DFT results

Zr3O2 (10-11) [R-3c]
functional: r2SCAN
γ_surf: 1.8 J/m2

NaSCN [Pnma]
functional: HSEsol
calculated electronic band gap: 5.3 eV

Hg2CaTe3 [Cc]
functional: r²SCAN+rVV10
enthalpy of formation: -0.6 eV per atom

La4GeS3 [I4/mmm]
functional: anisotropic Eliashberg theory in r²SCAN
Tc (anisotropic Eliashberg, r2SCAN, any SOC correction included): 0.0 K

MoRb2O4 (0 0 1) [C2/m]
functional: r2SCAN
γ_surf: 0.2 J/m2

Hf2Sc3N4 [C2/m]
functional: r2SCAN
bulk elastic modulus: 190 GPa

CoWSi [Pnma]
functional: r2SCAN
mean atomic volume: 12 Å3/atom

ordered ZrIn0.8Al0.2 [P4/mmm]
functional: r²SCAN, from the optical spectrum
free-carrier plasma energy: 4.48 eV

Sn2InI5 [I4/mcm]
functional: HSE06
n-type Fermi surface complexity factor Nv*K* from HSE06: 4.5
HSE06 conduction-band effective mass in the light-mass direction: 0.22 m_0
HSE06 minimum direct CB1–CB2 splitting near the CBM: 0.59 eV
assured n-type complexity factor calculated with the HSE06 hybrid functional: 3.7
assured conduction-band density of states effective mass at the HSE06 level: 0.76 m_0
minimum direct CB1–CB2 splitting near the CBM (HSE06, up to 5 eV): 0.59 eV

Rh2PrH7 [Cmmm]
functional: r2SCAN
remark: 4f moments left out
total magnetic moment per atom: 0.0 μB/atom

ordered GaTe0.25Se0.75 [P6_3mc]
functional: r2SCAN
electronic part of the relative permittivity (εel): 7.40

SiTe2 [I-42d]
functional: HSE06+D3
mean atomic volume: 31 Å3/atom

Sb4SeS2 [R-3m]
functional: r²SCAN+D4
enthalpy of formation: -0.1 eV per atom

β-GaS [P6_3/mmc]
functional: AMSET without the carriers' screening of phonons (r²SCAN's bands fitted to HSE06's, with spin-orbit coupling)
AMSET-calculated electron mobility μe at 600 K: 36 cm²/(V s)
peak n-type thermoelectric power factor S²σ at 600 K from AMSET: 23.8 μW/(cm K²)
AMSET-predicted Seebeck coefficient α at 600 K for 10¹⁹ cm⁻³ electron doping: -424 μV/K
peak n-type ZT at 600 K with an assumed lattice thermal conductivity: 0.85
AMSET electron mobility along the second-best axis at 600 K: 40 cm²/(V s)
electron POP scattering rate at 600 K (undoped crystal): 91.6 per ps

CdPt5P [P4/mmm]
functional: r2SCAN
mean atomic volume: 16 Å3/atom

ZrSiO4 [I4_1/amd], temperature: 300
functional: Boltzmann equation in r²SCAN
κl,avg at T = 300 K (r²SCAN): 21.5 W m-1 K-1
lattice thermal conductivity along the least conductive direction at 300 K (BTE, r2SCAN): 20.23 W m-1 K-1
max/min LTC anisotropy at 300 K (DFT-r2SCAN + BTE): 1.19
⟨Γ/ω⟩ (phonon BTE, r2SCAN, 300 K): 0.89 %
r2SCAN BTE coherent share of κ_lat at 300 K: 1.68 %
experiment: thermal conductivity 5.02 W/(m K) (zircon, ceramic, 298 K)

Pd4NdAs2 [P4_2/mnm]
functional: r2SCAN
mean atomic volume: 18 Å3/atom

MgZnO2 [P3m1], (10-10) surface
functional: r2SCAN
γ_surf: 1.3 J/m2

Pb4Au4Rb [P4_2/nmc]
functional: r²SCAN, with independent particles
imaginary part of the film's refractive index at 248 nm: 1.94
Re(ñ) of the film at 248 nm: 1.04

Sn2ZnMgSb4 [I-4]
functional: r²SCAN+rVV10
crystallographic density Dx: 5.17 g/cm³
energy relative to competing phases: 21 meV per atom
cohesive energy: 2.83 eV per atom

Pd3Rb2S4 [Fmmm]
functional: r2SCAN
electronic contribution to the dielectric constant from r2SCAN: 6.14

chalcopyrite InCuTe2
functional: strained cells' levels (r²SCAN, without spin-orbit coupling)
electron deformation potential: 6.0 eV

mullite-type Al5O9B
functional: DD-RSH-CAM
calculated DD-RSH-CAM minimum direct gap minus fundamental gap: 0.00 eV

Ag3SiS4 [Pmn21], spin-orbit: if heavy
functional: r2SCAN
logarithmic moment ω_log of the Eliashberg spectral function at the r2SCAN level, after any spin-orbit correction: 7.2 meV
clean-limit λL (r2SCAN, SOC-corrected where applicable): 157 nm
clean-limit coherence length (r2SCAN, with any SOC correction): 46 nm
relative spread of the superconducting gap over the Fermi surface (r2SCAN, with any SOC correction): 27 %
λ⟨ω²⟩ (r2SCAN, with any SOC correction): 260 meV²

Sc4PtZn3 [Pmmm]
functional: r2SCAN
bulk elastic modulus: 95 GPa

CaGeTe2 [R-3m]
functional: DD-r²SCANH with spin-orbit coupling
DD-r2SCANH minimum direct gap minus fundamental gap: 0.00 eV

AgC2O2 [P2_1/c]
functional: DD-RSH-CAM with spin-orbit coupling
calculated DD-RSH-CAM minimum direct gap minus fundamental gap: 0.05 eV

AlZr2N MAX phase
functional: r²SCAN, with independent particles
imaginary part of the film's refractive index at 248 nm: 1.68
Re(ñ) of the film at 248 nm: 2.16

SnAg4Se5 [I4/m]
functional: optB86b-vdW
crystallographic density Dx: 7.31 g/cm³
energy relative to competing phases: 17 meV per atom
density of states at the Fermi energy: 0.49 per eV per atom

Rh4Si3As [Pm]
functional: G0W0@r²SCAN
inelastic lifetime τ of 2 eV electrons in the G0W0 approximation: 11.0 fs
electron IMFP at 2 eV (G0W0): 5.2 nm
electron IMFP at 5 eV (G0W0): 1.6 nm
G0W0 hole lifetime at 2 eV: 7.0 fs
G0W0 hole inelastic mean free path at 2 eV: 1.5 nm

InSr3SbO7 [I4mm]
functional: HSE06
calculated electronic band gap: 2.0 eV

Al3MnTa2 (02-21) [R-3m]
functional: r2SCAN
γ_surf: 2.2 J/m2